Computed values

- tetragonal lithium lanthanum aluminum oxide (Li2LaAlO4) [I-42m]: hybrid DFT (HSE06) calculated VBM–CBM gap 6.55 eV